Calculated properties

Crystal	Symmetry	experiment	Functional	Result
HgTaS₂	P6̄m2	-	GGA-PBE	calculated density 7.74 g/cc; E_compound − E_competing phases -8 meV atom⁻¹; E_coh 4.41 eV/atom; density of states at the Fermi level 0.64 per eV per atom
MgSeO3	Pnma	-	r²SCAN	calculated density 4.42 g/cc; E_coh 4.31 eV/atom
thorium oxysulfide	P4/nmm	density 8.78 g/cm³ (PbFCl type, X-ray density)	r2SCAN+rVV10	calculated density 8.76 g/cc; E_compound − E_competing phases -120 meV atom⁻¹; E_coh 7.50 eV/atom
ThOs₂Si₂	I4/mmm	-	r²SCAN	calculated density 12.75 g/cc; E_compound − E_competing phases -146 meV atom⁻¹; E_coh 7.13 eV/atom; density of states at the Fermi level 0.49 per eV per atom
YRh	Cmcm	-	GGA-PBE	calculated density 7.46 g/cc; E_coh 5.73 eV/atom; density of states at the Fermi level 0.21 per eV per atom
NaVO₂(OH)₂	Fdd2	-	r²SCAN	calculated density 2.64 g/cc; E_compound − E_competing phases 40 meV atom⁻¹; E_coh 4.64 eV/atom
Rb₂CdBr₆	P2₁/c	-	r2SCAN+rVV10	calculated density 4.13 g/cc; E_coh 2.57 eV/atom
SrGaGeH	P3m1	-	r²SCAN	calculated density 5.00 g/cc; E_compound − E_competing phases -51 meV atom⁻¹; E_coh 3.30 eV/atom